Computed values

Calculations on the decomposition of surface-bound CH₃CH(CH₃)OH to surface-bound CH₃CH(CH₃)O and H on Ru(0001) with 5.9 coadsorbed Cl atoms per nm² (supercell area of 1.02 nm²) with harmonic transition-state theory on RPBE//rev-vdW-DF2 (remark: any barrier to entering the layer is left out; may be too fast, as any rise to the separated fragments isn't counted) yield a log10 γ (reaction probability per gas-phase collision with the surface, no blocking by the layer, 300 °C) of -13.4.
Calculations on CH₃CH₂OH* → CH₃CH₂O* + H* on Mo(110) precovered with 1.7 C₆H₆/nm² (supercell area of 1.75 nm²) with harmonic transition-state theory on optB88-vdW//rev-vdW-DF2 (remark: the same calculation in rev-vdW-DF2 missed its lab check on clean surfaces' barriers; any barrier to entering the layer is left out) yield a log10 γ (reaction probability per gas-phase collision with the surface, no blocking by the layer, 300 °C) of 0.0.
Calculations on the reaction Pt(CH3)2(CO)2* → Pt(CH3)2(CO)* + CO* on Si-terminated PtSi(011) (axes b < a < c) precovered with 3.8 N(CH3)2 per nm² (supercell area of 1.58 nm²) with harmonic transition-state theory on RPBE//rev-vdW-DF2 (remark: may be too fast, as any rise to the separated fragments isn't counted) yield a log10 γ (reaction probability per gas-phase collision with the surface, no blocking by the layer, 300 °C) of -23.3.
Calculations on the reaction NiCp(NO)* → Ni(Cp)* + NO* on Al/Ni-terminated NiAl(110) precovered with 10.7 H per nm² (supercell area of 0.94 nm²) with harmonic transition-state theory on r2SCAN+rVV10//rev-vdW-DF2 (remark: the same calculation in rev-vdW-DF2 missed its lab check on clean surfaces' barriers; the barrier may be too high, as the path starts above the reactants' lowest state; the layer rearranges into a higher form than its reference, and a lower one may exist; may be too fast, as any rise to the separated fragments isn't counted) yield a log10 γ (reaction probability per gas-phase collision with the surface, no blocking by the layer, 300 °C) of 0.0.
Calculations on the reaction Ru(acac)2(CO)2* → Ru(CH3C(O)CC(CH3)O)(acac)(CO)2* + H* on Al-terminated RuAl(100) precovered with 1.9 CH3CH(CH2)CH3 per nm² (1.61 nm² cell, acac: acetylacetonate) with harmonic transition-state theory on optB88-vdW//rev-vdW-DF2 (remark: the same calculation in rev-vdW-DF2 missed its lab check on clean surfaces' barriers; any barrier to entering the layer is left out; may be too fast, as any rise to the separated fragments isn't counted) yield a log10 γ (reaction probability per gas-phase collision with the surface, no blocking by the layer, 300 °C) of 0.0.
Calculations on the dissociation of adsorbed Co(CO)₄ into adsorbed Co(CO)₃ and CO on the Al/Co-terminated CoAl(110) surface bearing 4.4 H atoms per nm² (supercell area of 0.91 nm²) with harmonic transition-state theory on r2SCAN+rVV10//rev-vdW-DF2 (remark: the same calculation in rev-vdW-DF2 missed its lab check on clean surfaces' barriers; the slab's lower magnetic state isn't used; may be too fast, as any rise to the separated fragments isn't counted) yield a log10 γ (reaction probability per gas-phase collision with the surface, no blocking by the layer, 300 °C) of 0.0.
With harmonic transition-state theory on RPBE//rev-vdW-DF2, we obtain for the reaction SiCl4* → SiCl3* + Cl* on Ni-terminated δ-Ni2Si(100) (axes b < a < c) precovered with 5.7 Cl per nm² (supercell area of 1.05 nm²) (remark: any barrier to entering the layer is left out; DFT didn't follow the whole path; may be too fast, as any rise to the separated fragments isn't counted) a log10 γ (reaction probability per gas-phase collision with the surface, no blocking by the layer, 300 °C) of -18.2.
With harmonic transition-state theory on optB88-vdW//rev-vdW-DF2, we obtain for the reaction Ti(N(CH3)2)2Cl2* → Ti(N(CH3)2)2Cl* + Cl* on Al-terminated Al3Ti(110) precovered with 7.1 CH3 per nm² (supercell area of 1.4 nm²) (remark: the same calculation in rev-vdW-DF2 missed its lab check on clean surfaces' barriers; the layer has a lower arrangement that the search missed; the layer rearranges into a higher form than its reference, and a lower one may exist; the search may have missed a lower arrangement of the layer; the layer is metastable; any barrier to entering the layer is left out; only an estimate, as no saddle converged; may be too fast, as any rise to the separated fragments isn't counted) a log10 γ (reaction probability per gas-phase collision with the surface, no blocking by the layer, 300 °C) of -7.4.
With harmonic transition-state theory on RPBE//rev-vdW-DF2, we obtain for the reaction Ni(CH2CHCH2)2* → Ni(CH2CHCH2)(CH2CCH2)* + H* on Si-terminated NiSi2(111) precovered with 5.2 CH3 per nm² (1.15 nm² cell) (remark: the surface itself rearranges; may be too fast, as any rise to the separated fragments isn't counted) a log10 γ (reaction probability per gas-phase collision with the surface, no blocking by the layer, 300 °C) of -25.4.
With harmonic transition-state theory on rev-vdW-DF2, we obtain for Ir(acac)3* ⟶ Ir(CH₃C(O)CC(CH₃)O)(acac)2* + H* over Ir(111) at a precoverage of 3.7 CO nm⁻² (1.61 nm² cell, acac: acetylacetonate) (remark: this method missed its lab check on clean surfaces' barriers; any barrier to entering the layer is left out; may be too fast, as any rise to the separated fragments isn't counted) a log10 γ (reaction probability per gas-phase collision with the surface, no blocking by the layer, 300 °C) of 0.0.
With harmonic transition-state theory on r2SCAN+rVV10//rev-vdW-DF2, we obtain for the reaction CoH(PF3)4* → Co(PF3)4* + H* on Co/Si-terminated CoSi(100) precovered with 5.1 CH3 per nm² (1.56 nm² cell) (remark: the same calculation in rev-vdW-DF2 missed its lab check on clean surfaces' barriers; the barrier may be too high, as the path starts above the reactants' lowest state; the slab's lower magnetic state isn't used; may be too fast, as any rise to the separated fragments isn't counted) a log10 γ (reaction probability per gas-phase collision with the surface, no blocking by the layer, 300 °C) of -9.3.
Calculations on the reaction Al(CH3)2Cl* → Al(CH3)2* + Cl* on Al-terminated γ-TiAl(110) precovered with 8.8 CH3 per nm² (supercell area of 1.37 nm²) with harmonic transition-state theory on RPBE//rev-vdW-DF2 (remark: the layer has a lower arrangement that the search missed; the barrier may be too high, as the path starts above the reactants' lowest state; the saddle has no imaginary mode on a rigid slab; the surface itself rearranges; counts from the reactant's rearranged layer; the top may be too high, as its layer is in a higher form than the reactant's; the search may have missed a lower arrangement of the layer; may include a further rebuilding of the surface; the layer is metastable; may be too fast, as any rise to the separated fragments isn't counted) yield a log10 γ (reaction probability per gas-phase collision with the surface, no blocking by the layer, 300 °C) of -32.6.
With harmonic transition-state theory on RPBE//rev-vdW-DF2, we obtain for the reaction Cu(dmap)2* → Cu(CH3N(CH3)CH2CH(CH2)O)(dmap)* + H* on Al-terminated θ-CuAl2(001) precovered with 1.6 dmap per nm² (1.83 nm² cell, dmap: 1-dimethylamino-2-propoxide) (remark: the surface itself rearranges; the layer rearranges into a higher form than its reference, and a lower one may exist; may be too fast, as any rise to the separated fragments isn't counted) a log10 γ (reaction probability per gas-phase collision with the surface, no blocking by the layer, 300 °C) of -16.7.
With harmonic transition-state theory on rev-vdW-DF2, we obtain for the surface step H₂* → 2 H* over the Si-terminated (112) facet of the tetragonal polymorph of WSi₂ carrying 9.6 N per nm² (supercell area of 1.24 nm²) (remark: this method missed its lab check on clean surfaces' barriers; the layer has a lower arrangement that the search missed; the surface itself rearranges; counts from the reactant's rearranged layer; the top may be too high, as its layer is in a higher form than the reactant's; may include a further rebuilding of the surface) a log10 γ (reaction probability per gas-phase collision with the surface, no blocking by the layer, 300 °C) of -11.7.
Calculations on the reaction AlH3(N(CH3)3)* → AlH2(N(CH3)3)* + H* on Al-terminated Al3Ta(110) precovered with 17.9 Ta per nm² (supercell area of 1.4 nm²) with harmonic transition-state theory on RPBE//rev-vdW-DF2 (remark: no saddle, as the path falls straight to the products; may be too fast, as any rise to the separated fragments isn't counted) yield a log10 of the reactive sticking coefficient at 300 °C of 0.0.
With harmonic transition-state theory on rev-vdW-DF2, we obtain for the bond scission step Ni(CH₂CHCH₂)₂* → Ni(CH₂CHCH₂)(CH₂CHCH)* + H* on the Ni/Si-terminated (111) facet of NiSi at an initial coverage of 5.2 Cl* per nm² (supercell area of 1.16 nm²) (remark: this method missed its lab check on clean surfaces' barriers; the barrier may be too high, as the path starts above the reactants' lowest state; the layer rearranges into a higher form than its reference, and a lower one may exist; the search may have missed a lower arrangement of the layer; may be too fast, as any rise to the separated fragments isn't counted) a log10 γ (reaction probability per gas-phase collision with the surface, no blocking by the layer, 300 °C) of -1.8.
With harmonic transition-state theory on r2SCAN+rVV10//rev-vdW-DF2, we obtain for the reaction N2H4* → 2 NH2* on Rh(211) precovered with 1.7 (MeCp) per nm² (supercell area of 1.78 nm²) (remark: the same calculation in rev-vdW-DF2 missed its lab check on clean surfaces' barriers; the layer has a lower arrangement that the search missed; any barrier to entering the layer is left out; the slab's lower magnetic state isn't used) a log10 γ (reaction probability per gas-phase collision with the surface, no blocking by the layer, 300 °C) of 0.0.
Calculations on the reaction AlH3(N(CH3)3)* → AlH2(N(CH3)3)* + H* on Al/Ir-terminated IrAl(110) precovered with 2.9 CH2CHCH2 per nm² (supercell area of 1.02 nm²) with harmonic transition-state theory on r2SCAN+rVV10//rev-vdW-DF2 (remark: the same calculation in rev-vdW-DF2 missed its lab check on clean surfaces' barriers; only an estimate, as no saddle converged; may be too fast, as any rise to the separated fragments isn't counted) yield a log10 γ (reaction probability per gas-phase collision with the surface, no blocking by the layer, 300 °C) of 0.0.
Calculations on SiHCl₃* dissociating into SiCl₃* and H* on Ru/Si-terminated RuSi (CsCl type) (110) precovered with 16.5 Ru per square nanometre (supercell area of 0.97 nm²) with harmonic transition-state theory on rev-vdW-DF2 (remark: this method missed its lab check on clean surfaces' barriers; the program warned about an electronic state; the saddle is mainly another motion than the bond's breaking; may be too fast, as any rise to the separated fragments isn't counted) yield a log10 of the reactive sticking coefficient at 300 °C of -0.1.
With harmonic transition-state theory on optB88-vdW//rev-vdW-DF2, we obtain for the reaction ScCp3* → ScCp2* + (Cp)* on Al/Sc-terminated Al3Sc(111) precovered with 6.9 CH3 per nm² (2.03 nm² cell) (remark: the same calculation in rev-vdW-DF2 missed its lab check on clean surfaces' barriers; the surface itself rearranges; the layer rearranges into a higher form than its reference, and a lower one may exist; any barrier to entering the layer is left out; only an estimate, as no saddle converged; may be too fast, as any rise to the separated fragments isn't counted) a log10 γ (reaction probability per gas-phase collision with the surface, no blocking by the layer, 300 °C) of -5.0.
With harmonic transition-state theory on RPBE//rev-vdW-DF2, we obtain for the decomposition of H₂O* to OH* + H* over Al/Rh-terminated RhAl(110) in the presence of coadsorbed AlCl (3.0 nm⁻²) (supercell area of 1.01 nm²) (remark: the search may have missed a lower arrangement of the layer; any barrier to entering the layer is left out) a log10 γ (reaction probability per gas-phase collision with the surface, no blocking by the layer, 300 °C) of -6.7.
With harmonic transition-state theory on rev-vdW-DF2, we obtain for Co(CO)₃(NO)* dissociation into Co(CO)₂(NO)* and CO* on Co(0001) (remark: this method missed its lab check on barriers; the barrier may be far too high, as the top wasn't joined to the reactant; it probably has a faster way to split; no saddle, as the path falls straight to the products) a log10 of the reactive sticking coefficient at 300 °C of 0.0.
Calculations on the reaction MoO2Cl2* → MoO2Cl* + Cl* on Si-terminated Mo3Si(110) precovered with 17.7 Mo per nm² (1.35 nm² cell) with harmonic transition-state theory on rev-vdW-DF2 (remark: this method missed its lab check on clean surfaces' barriers; may be too fast, as any rise to the separated fragments isn't counted) yield a log10 of the reactive sticking coefficient at 300 °C of 0.0.